DFT results

RbTaP2O8 (space group C2/m), +0.5% uniaxial strain along [001] by DFT (PBEsol) (remark: doubtful) → hole effective mass (harmonic mean over directions) 3.294 m0
C2ZnN2Se2 (space group P2_1/c) by HSE06+D3(BJ) (remark: doubtful) → hole effective mass (harmonic mean over directions) 1.524 m0
C10H24Cu2N4O8 (space group P-1), at 8 GPa by HSE06+D3(BJ) (remark: not the ground state) → maximum site-projected spin moment 0.692 μB
Sr3CaO (space group Pm-3m) by PET-OMat-S (machine-learned potential) → volume 34 Å³/atom
W3Pd2 (space group I4/mmm) by HSE03 → calculated band gap 0.0 eV
ZnCdSn4O6 (space group Pm), at 2.5 GPa by BEEF-vdW → calculated Eg (direct) 1.181 eV
CSi7 (space group P-4m2) by DFT (r2SCAN) → ΘD (elastic) 711.5 K
stannite Cu2ZnGeSe4 (space group I-42m), +2% biaxial strain in the (100) plane, other dimensions held by DFT (r2SCAN) → average nearest-neighbor distance 2.439 Å, shortest bond length from Zn to its first coordination sphere 2.510 Å, longest Zn–X distance (X = first-shell neighbor) 2.510 Å
Li2V2Se3S (space group P3m1) by hybrid DFT (HSE06) → calculated Eg (direct) 0.591 eV
Ga4N2PAs (space group P3m1), P3m1 order with 30% unlike pairs by optB88-vdW → D(E) averaged from about 0.4 eV below to about 0.4 eV above EF 0.077 states/eV per atom
C34H20F4O2 (space group P-1), at 1.5 GPa by HSE06+D3(BJ) → calculated Eg (direct) 1.628 eV
WIrNi2 (space group I4/mmm) by hybrid DFT (HSE06) → calculated band gap 0.0 eV
Ag3Sn2 (space group C2/m) by DFT (r2SCAN) → volume 22 Å³/atom
Hf2PtNiSi2 (space group R3m) by WC → calculated band gap 0.8 eV
LaMnGe (space group Pmmn), spins up-up-down-down by AM05 → calculated band gap 0.0 eV
Pb2SeTe (space group Fd-3m) by hybrid DFT (HSE06) → volume 32 Å³/atom
Ta2NbB6 (space group R-3m) by DFT (LDA) → D(E) averaged from about 0.2 eV below to about 0.2 eV above EF 0.333 states/eV per atom
ScTiPbN (space group P-3m1), P-3m1 order with 17% unlike pairs by MACE-MPA-0 (machine-learned potential) → E_f -1.1 eV per atom
YIn2AlN4 (space group P4/mmm) by SevenNet-l3i5 (machine-learned potential) → bulk modulus B 181 GPa
C14H14Cl2N2O4Pt (space group C2/c), at 1.5 GPa by r2SCAN+D3(BJ) → CBM effective mass 3.19 m0
Au2InSb (space group Pm) by PET-OMat-S (machine-learned potential) (remark: doubtful: it relaxed to a cell whose proportions differ from the given one's by over 8%) → volume 23 Å³/atom
Y3MnAl3Si2 (space group P-62m) by PBEsol+DMFT → largest persistent d-electron local moment in the paramagnet 2.510 μB, largest unscreened (instantaneous) d-shell local moment 2.920 μB
HfZr2Si2 (space group P3m1) by DFT (PBEsol) → volume 21 Å³/atom
HgZnSeTe (space group Pmn2_1) by Stillinger-Weber (force field) → GH 21.31 GPa, Young's modulus (Voigt–Reuss–Hill average) 56.90 GPa, isotropic Poisson ratio (VRH) 0.335, longitudinal sound velocity vl (polycrystalline) 3.488 km/s, vt (polycrystal) 1.738 km/s, ΘD (elastic) 191.6 K